Computed values

| crystal | symmetry | functional | density of electronic states g(E) within roughly 0.4 eV on either side of the Fermi level [states/eV per atom] |
|---|---|---|---|
| ZrPdCuIn | P4/nmm | DFT-r2SCAN | 0.360 |